DFT results

Q: What does HSE06 give for a regular Si-Si bond plus added fluorine in the near-interface region of SiO2-covered Si(001) (model 2) (1.9 Å from interface 1 on the Si side) (remark: one site in one model; not checked against measurements)?
A: The ΔE_pass (molecular F2 reference, EF at Si midgap, negative if exothermic) is -3.33 eV and the passivation energy with HF, releasing 1/2 H2 (negative if exothermic, Fermi level at Si midgap) is -0.43 eV.

Task: estimate the HSE06 result for an interfacial As-vacancy–F complex in the coherently strained In0.5Ga0.5As/InP(001) heterostructure (In0.5Ga0.5As side of interface 1, d = 0.8 Å) (remark: one site in one model; its depth differs with its charge; not checked against measurements).
Answer: passivation energy ΔE_pass w.r.t. molecular F2 at EF − E_VBM = Eg/2 in In0.5Ga0.5As (< 0 if exothermic) -3.96 eV and passivation energy using HF, liberating 1/2 H2, negative when exothermic, with EF at gap centre of In0.5Ga0.5As -1.06 eV

Task: estimate the r2SCAN result for the V_P-F complex near the interface of Al2O3 on In-terminated InP(001) (2.0 Å deep in InP, from interface 1 at its cation-terminated top (001) face bordering Al2O3) (remark: one site in one model; includes a wider rearrangement of the stack; its depth differs with its charge; not checked against measurements).
Answer: passivation energy ΔE_pass w.r.t. molecular F2 at EF − E_VBM = Eg/2 in InP (< 0 if exothermic) -4.26 eV and passivation energy using HF, liberating 1/2 H2, negative when exothermic, with EF at gap centre of InP -1.45 eV

Task: estimate the r2SCAN result for C on Si's site with added F near the interface of nitrided SiO2 on the polar faces of 4H-SiC (5.8 Å deep on the 4H-SiC side of interface 1, nitrided SiO2/Si-face 4H-SiC(0001)) (remark: one site in one model; not checked against measurements).
Answer: reaction energy ΔE for passivation with F2 molecules as the atom reservoir (ΔE < 0 if exothermic, EF at midgap in 4H-SiC) 0.90 eV and passivation energy ΔE_pass with HF as precursor and 1/2 H2 as by-product (negative = exothermic), EF at midgap of 4H-SiC 3.72 eV

Task: estimate the HISS result for a Si dangling bond (backed by three N) with added F near the interface of Si3N4 on the polar faces of GaN (5.1 Å into the amorphous Si3N4 from interface 2, the N face, (000-1), of GaN against Si3N4) (remark: one site in one model; the site was built around H, so may be tight; a lower structure may be missing; not checked against measurements).
Answer: passivation energy ΔE_pass w.r.t. molecular F2 at EF − E_VBM = Eg/2 in GaN (< 0 if exothermic) -6.03 eV and passivation energy using HF, liberating 1/2 H2, negative when exothermic, with EF at gap centre of GaN -2.99 eV

Q: What does HISS give for an O vacancy with added F near the interface of monoclinic HfO2(001) on amorphous SiO2 (2.0 Å into the amorphous SiO2 from interface 1) (remark: one site in one model; not checked against measurements)?
A: The passivation reaction energy (negative if exothermic) exchanging atoms with F2 molecules (Fermi level at mid-gap of monoclinic HfO2) is -4.75 eV and the passivation reaction energy (negative if exothermic) from HF, releasing 1/2 H2 (Fermi level at mid-gap of monoclinic HfO2) is -1.71 eV.

Q: What does HISS give for missing O atom with F added, near the boundary of amorphous HfO2 on amorphous Al2O3 (0.9 Å from interface 1 on the amorphous HfO2 side) (remark: one site in one model; the defect moves or rebonds away from this site; a lower structure may be missing; not checked against measurements)?
A: The reaction energy for defect passivation using F2 molecules as source or sink of atoms, Fermi level at the middle of the amorphous HfO2 band gap (exothermic negative) is -4.33 eV and the passivation reaction energy with HF as source and 1/2 H2 as by-product, EF at mid-gap of amorphous HfO2 (negative if exothermic) is -1.28 eV.

Task: estimate the r2SCAN result for a Ge dangling bond (backed by three Si) with added F near the interface of SiO2 on relaxed Si0.75Ge0.25(001) (Si0.75Ge0.25 side of interface 2, d = 0.6 Å) (remark: one site in one model; the site was built around H, so may be tight; a lower structure may be missing; not checked against measurements).
Answer: passivation energy ΔE_pass w.r.t. molecular F2 at EF − E_VBM = Eg/2 in Si0.75Ge0.25 (< 0 if exothermic) -3.78 eV and passivation energy using HF, liberating 1/2 H2, negative when exothermic, with EF at gap centre of Si0.75Ge0.25 -0.97 eV

Task: estimate the r2SCAN result for near-interface C_O plus F in an a-HfO2/a-In2O3 stack (6.4 Å from interface 1 on the amorphous In2O3 side) (remark: one site in one model; includes a wider rearrangement of the stack; a lower state of another sort isn't counted; an unsure charge correction; its depth differs with its charge; not checked against measurements).
Answer: reaction energy for defect passivation using F2 molecules as source or sink of atoms, Fermi level at the middle of the amorphous In2O3 band gap (exothermic negative) -2.90 eV and passivation reaction energy with HF as source and 1/2 H2 as by-product, EF at mid-gap of amorphous In2O3 (negative if exothermic) -0.09 eV

Q: What does r2SCAN give for a regular Ge-Ge bond with 2 added F in the interfacial region of nitrided GeO2 on Ge(001) (1.1 Å from interface 2 on the Ge side) (remark: one site in one model; not checked against measurements)?
A: The ΔE_pass (molecular F2 reference, EF at Ge midgap, negative if exothermic) is -5.73 eV and the passivation reaction energy (negative if exothermic) from 2 HF, releasing H2 (Fermi level at mid-gap of Ge) is -0.09 eV.

Q: What does HSE06 give for an O-vacancy–F complex near the interface of Hf0.5Zr0.5O2 on SiO2 on Si(001) (0.1 Å into the amorphous SiO2 from interface 2, the first interface of SiO2 with Hf0.5Zr0.5O2) (remark: one site in one model; not checked against measurements)?
A: The ΔE_pass (molecular F2 reference, EF at Si midgap, negative if exothermic) is -5.71 eV and the passivation energy with HF, releasing 1/2 H2 (negative if exothermic, Fermi level at Si midgap) is -2.80 eV.